Computed values

- bare Si(100) slab with p(2×2) dimer buckling, N atom (bonded to 2 C and Hf, and to Si of the surface; one of 2 alike) of intact adsorbed HfCp(NMe2)3, coverage 0.85 per nm²: PBEsol ΔSCF on r2SCAN+rVV10 geometries (remark: its lab check passed, but had no case like this; partly dissociated, with a bond stretched by over 18%) core-level N 1s binding energy (from the vacuum level of the adsorbate-free surface, calibrated to one measured line) 404.62 eV
- β-Si3N4(0001) termination carrying 6.0 NH2 + 6.0 NH per nm², surface N atom (bonded to 2 H and Si, and to Hf of the adsorbate; donating an H bond to N; level with the adsorbate-free surface's top heavy atom) beside intact adsorbed Hf(OEt)4, coverage 0.67 per nm²: PBEsol ΔSCF on r2SCAN+rVV10 geometries (remark: its lab check passed, but had no case like this) core-level N 1s binding energy (from the vacuum level of the adsorbate-free surface, calibrated to one measured line) 402.38 eV, core-level N 1s binding-energy shift (relative to the substrate's own line) 1.83 eV
- TiN(111), with a full layer of O in the places of the next N, and H on one O in three, N atom (in C6H16N, which has no bond to the surface; bonded to H and 3 C; donating an H bond to O) of reacted NEt3 (turned into C6H16N (with H from the slab, with no bond to the surface)), coverage 1.08 per nm²: PBEsol ΔSCF on r2SCAN+rVV10 geometries (remark: its lab check passed, but had no case like this; an idealized termination; other products may be lower; the hole is probably overscreened in this small cell; a charge-transfer final state, so the main line may lie higher) core-level N 1s binding energy (from the Fermi level, calibrated to one measured line) 402.71 eV, core-level N 1s binding-energy shift (relative to the substrate's own line) 5.27 eV
- clean W(110) surface, N atom (in C8H24N4Ta; bonded to 2 C and Ta, and to W of the surface; one of 3 alike) of reacted Ta(NMe2)5 (split into C8H24N4Ta (on W) and C2H6N (on W)), coverage 0.88 per nm²: r2SCAN ΔSCF on r2SCAN+rVV10 geometries (remark: its lab check passed, but had no case like this; other products may be lower) core-level N 1s binding energy (from the Fermi level, calibrated to one measured line) 398.59 eV
- SiO2/GaN structure with polar interfaces, mean line of the regular N atoms inside the GaN in a stack: PBEsol ΔSCF on HSE06 geometries (remark: one small model of the interface) core-level N 1s binding energy (from the valence band maximum of GaN, calibrated to one measured line) 396.26 eV
- amorphous Al2O3 bearing 7.2 OH groups per square nanometer, N atom (in C8H25MoN4; bonded to 2 C and Mo; accepting an H bond from O) of reacted Mo(NMe2)4 (turned into C8H25MoN4 (with H from the slab, on O)), coverage 0.90 per nm²: HSE06 ΔSCF on r2SCAN+rVV10 geometries (remark: its lab check passed, but had no case like this; one small patch, and a learned potential made the glass; the surface is metastable, as it has a lower form; other products may be lower) core-level N 1s binding energy (from the vacuum level of the adsorbate-free surface, calibrated to one measured line) 403.57 eV
- bare Rh(111), N atom (in H3N2; bonded to H and N, and to 2 Rh of the surface) of the adsorbed product of the step N2H4 → NHNH2* + H* (N2H4 dissociates at a bond to H), coverage 1.01 per nm²: r2SCAN ΔSCF on r2SCAN+rVV10 geometries (remark: the product may have lower forms) core-level N 1s binding energy (from the Fermi level, calibrated to one measured line) 399.27 eV
- dried amorphous SiO2 surface with strained, exposed Si and a free OH density of 1.4 nm⁻², N atom (bonded to 3 C, and to Si of the surface) of intact adsorbed NMe3, coverage 0.69 per nm²: PBEsol ΔSCF on r2SCAN+rVV10 geometries (remark: its lab check passed, but had no case like this; one small patch, and a learned potential made the glass; the surface is metastable, as it has a lower form) core-level N 1s binding energy (from the vacuum level of the adsorbate-free surface, calibrated to one measured line) 407.42 eV
- gaseous nitric acid (HNO3), N atom (bonded to 3 O), isolated molecule: HSE06 ΔSCF on r2SCAN+rVV10 geometries core-level N 1s binding energy (from the vacuum level, calibrated to one measured line) 414.79 eV, core-level N 1s binding-energy shift (relative to N bonded to 3 H in gaseous NH3) 9.27 eV
- hydroxylated monoclinic HfO2(-111), with 2.3 terminal OH and 2.3 bridging OH per nm², N atom (in C9H17HfN2O3; bonded to 2 C and Hf, and to Hf of the surface; one of 2 alike) of the adsorbed product of the step O-Hf(C5H5)(NMe2)2* + O3 → O-Hf(NMe2)2(C5H5O3)* (earlier: HfCp(NMe2)3 binds at O-H and loses NMe2 as HNMe2), coverage 0.76 per nm²: r2SCAN ΔSCF on r2SCAN+rVV10 geometries (remark: its lab check passed, but had no case like this; the product may have lower forms) core-level N 1s binding energy (from the vacuum level of the adsorbate-free surface, calibrated to one measured line) 403.05 eV
- bare AlN(10-10), surface N atom (bonded to H and 3 Al; level with the adsorbate-free surface's top heavy atom) beside reacted MeOH (split into CH3O (on Al) and H (on N)), coverage 1.08 per nm²: PBEsol ΔSCF on r2SCAN+rVV10 geometries (remark: its lab check passed, but had no case like this; other products may be lower) core-level N 1s binding energy (from the vacuum level of the adsorbate-free surface, calibrated to one measured line) 402.32 eV, core-level N 1s binding-energy shift (relative to the substrate's own line) 0.96 eV
- Si3N4-covered Si(111), mean line of the regular N atoms inside the amorphous Si3N4 in a stack: PBEsol ΔSCF on HSE06 geometries (remark: one small model of the interface) core-level N 1s binding energy (from the valence band maximum of Si, calibrated to one measured line) 397.74 eV